Calculations on the gas-phase reaction InCl2(NEtMe) → InCl2(NHMe) + C2H4 with transition-state theory on r²SCAN-D4//ωB97M-V (remark: not checked against measurements) yield a decadic logarithm of k∞ in s⁻¹ at a temperature of 200 °C of -13.5, a decadic logarithm of k∞ in s⁻¹ at a temperature of 300 °C of -8.8 and a decadic logarithm of k∞ in s⁻¹ at a temperature of 400 °C of -5.5.

Calculations on a pair made of a F-on-O substitution and a N-on-O substitution in monoclinic GaInO$_{4}$Zn (space group P2/m, monoclinic) (Ga and Zn ordered in rows, charge +1, spin 1/2, on the O site with 2 Ga and 2 Zn at a mean 2.03 Å and the O site with 3 In and 1 Zn at a mean 2.12 Å, about Cs symmetry, nucleus: F with 1 Zn at 2.20 Å and 3 In at 2.29 to 2.30 Å, part of the defect, 2.86 Å from the atom with the most spin) with HSE06 (remark: in a test radical the isotropic part was over 25% off the all-electron value) yield an isotropic part of the fluorine-19 hyperfine coupling of 18.6 MHz and an anisotropic ¹⁹F hyperfine constant b (A∥ = a + 2b) of 13.7 MHz.

Calculations on an ordered monolayer of the carboxylic acid C9H18O2 (R-COOH → RCOO* + H*, R = octyl, H* on a surface anion) on bare monoclinic WO3(001) (1.84 molecules per nm², 1 per cell) with rev-vdW-DF2 (remark: this kind of calculation missed its lab check; protons moved, so the layer isn't quite the equation's product) yield a monolayer thickness (top atom of the uncoated surface to top atom of the molecules, excluding H) of 4.3 Å.

Calculations on In-doped ZnO (P63mc, 6.25% of Zn sites substituted, 2.6×10²¹ cm⁻³) (periodic charge-neutral doping, pristine r2SCAN lattice constants, SOC not included) with HSE06 on r²SCAN geometries (remark: not checked against measurements) yield a rigid-band Fermi level above the CBM of the pristine host at the same electron density of 1.760 eV and a Fermi-level DOS of the undoped crystal in the rigid-band approximation (RBA) at the same electron density n of 3.1e+21 per eV per cm³.